Computed values

Formula & Space group & Case & Method & Remark & Barrier to splitting gaseous H2O by a learned potential, which relaxed the structures [eV] & Barrier to splitting adsorbed H2O by a learned potential, which relaxed the structures [eV] & Transition-state energy for splitting H2O by a learned potential, which relaxed the structures [eV] \\
\hline
Ru₃Rh & C2/m & (0 0 1) slab & PET-MAD, on structures that it relaxed and DFT didn't & on (001), O next to Ru, H to Rh and Ru & 0.37 & 0.86 & 0.37 \\